Calculated properties

Task: estimate the r2SCAN result for AuAlS2 (R-3m).
Answer: bulk elastic modulus 88 GPa

Q: What does r2SCAN give for anhydrous zinc sulfate (No. 63)?
A: The modulus of rigidity is 44.4 GPa, the Young's modulus (Y) is 112 GPa, the Poisson's coefficient ν is 0.26, the ρ_calc is 4.03 g/cm^3, the bulk modulus (K) is 74.3 GPa and the A_U is 0.32.
In experiments on ZnSO4 (Pnma), the density is 3.8 g/cm³.

Q: What does r2SCAN+rVV10 give for MgI2·2H2O (No. 12)?
A: The splitting of the top two valence bands is 0.07 eV.

Q: What does r2SCAN give for CmCrPo2O (No. 12)?
A: The electronic DOS at the Fermi energy is 0.29 per eV per atom.

Q: What does r2SCAN give for BaSc4O6 (No. 63)?
A: The Sc–O nearest-neighbor distance is 2.04 Å and the Ba–O nearest-neighbor distance is 2.62 Å.

Task: estimate the r2SCAN result for Mn3Pd4Zn (I4/mmm).
Answer: plasma frequency 2.70 eV, r.m.s. Fermi speed 5.51 ×10⁵ m/s, resistivity–mean free path product (ρλ) 38.5 ×10⁻¹⁶ Ω m², minimum unscreened plasma frequency 1.99 eV, ħω_p (max) 3.00 eV and ρλ along the most favorable axis 31.7 ×10⁻¹⁶ Ω m²

Q: What does r2SCAN+U+rVV10 give for K2NaFeCl6 (No. 225)?
A: The energy offset ΔE to the next same-spin valence band is 0.00 eV.

Task: estimate the r2SCAN result for LaYInGa (No. 216).
Answer: mean Bader effective charge Q_B of La 1.16 e, mean Bader effective charge Q_B of Y 1.46 e, mean Bader effective charge Q_B of In -1.34 e and mean Bader effective charge Q_B of Ga -1.28 e